LDA gives a neutral vacant Mg site (4-fold site) in PdMg2O4 (space group Imma) (56 atoms per supercell) (remark: doubtful: the moment doesn't fit the electron count, so bands are partly filled on this k-mesh) a total spin moment ms of the cell of 1.705 Bohr magnetons and a largest local spin magnetic moment μ_spin of 0.326 Bohr magnetons.